At the r2SCAN with semicore states level, an In atom (bonded to 6 O at 2.12 to 2.59 Å) in amorphous In-Zn-O with In:Zn = 5:1 (non-defective cell, melt-quench realization 5) (remark: such values missed their lab check, which had only other elements; a learned potential made the glass) shows a ¹¹⁵In quadrupole coupling C_Q (eQV_zz/h) of 171 MHz.
According to HSE06 on r2SCAN geometries, an In atom (bonded to 6 O; 3.78 Å from the defect) at an O vacancy (charge +2; the missing O was bonded to 3 In; nearest metals In at 1.8 Å, In at 2.1 Å, In at 2.5 Å, In at 3.3 Å and Ga at 3.3 Å) in amorphous In-Ga-O with In:Ga = 2:1 (remark: such values missed their lab check, which had only other elements; a learned potential made the glass; includes a lasting rearrangement of the glass; the sign means little, as η is near 1) has a ¹¹⁵In quadrupole coupling C_Q (eQV_zz/h) of -118 MHz.